Relaxed structures from a DFT study of the aqueous cleavage of the Si-O bond of SiF3-OB(OH)3⁻ (a cluster model of borosilicate glass) by water (helped by H3PO4); 3 further explicit waters

They can include metastable forms and fragments. Learned potentials proposed many of the starting structures.

An intermediate (1 B, 3 F, 14 H, 12 O, 1 P and 1 Si atoms, charge -1, singlet), relaxed in B3LYP-D4 in a continuum of water:
32
pbc="F F F"
O 0.047 -1.238 -1.574
B 0.603 -1.114 -0.236
O 2.135 -0.883 -0.395
O 0.46 -2.221 0.629
O 0.062 0.161 0.34
Si -1.049 0.631 1.741
F -0.457 2.199 1.58
F -2.06 1.088 3.008
F 0.231 0.27 2.836
O 2.792 0.122 1.904
O -4.346 0.98 -1.001
P -3.086 0.31 -0.598
O -3.323 -1.169 -0.072
O -2.155 0.175 -1.876
O -2.313 1.042 0.521
O -1.605 -1.042 1.819
O 2.694 0.797 -2.38
O 0.366 2.041 -1.481
H 0.018 -2.159 -1.867
H 2.38 -0.257 -1.14
H -0.333 -2.068 1.188
H 3.297 -0.466 2.487
H 1.894 0.181 2.306
H 0.171 0.922 -0.31
H 2.506 -0.509 0.476
H -1.331 -0.397 -1.767
H -2.715 -1.325 0.727
H -1.902 -1.29 2.706
H 2.73 0.379 -3.256
H 3.521 1.3 -2.3
H -0.387 1.85 -2.063
H 1.154 1.691 -1.951

An intermediate (1 B, 3 F, 14 H, 12 O, 1 P and 1 Si atoms, charge -1, singlet), relaxed in B3LYP-D4 in a continuum of water:
32
pbc="F F F"
O -3.199 -1.766 0.388
B -1.962 -1.176 -0.035
O -0.915 -2.177 -0.2
O -1.538 -0.166 1.145
O -2.153 -0.324 -1.176
Si -1.312 0.399 -2.358
F -0.93 1.997 -2.22
F -2.696 0.851 -3.209
F -0.816 -0.465 -3.655
O 1.017 1.325 3.192
O 2.244 -0.491 -0.091
P 1.286 0.637 -0.614
O 0.328 0.007 -1.65
O 2.325 1.565 -1.331
O 0.527 1.321 0.49
O -0.425 -1.031 3.373
O 1.153 -2.298 1.469
O 1.362 3.464 -2.814
H -3.05 -2.57 0.904
H 0.435 3.165 -2.862
H -0.789 0.455 0.894
H 1.963 1.222 3.378
H 0.952 1.361 2.208
H 1.846 -1.179 0.535
H -0.291 -1.887 -0.883
H 1.962 2.313 -1.916
H 0.096 -0.196 3.461
H 0.2 -1.632 2.913
H 1.597 -3.16 1.459
H 0.325 -2.401 0.922
H -1.233 -0.59 2.009
H 1.69 3.425 -3.726
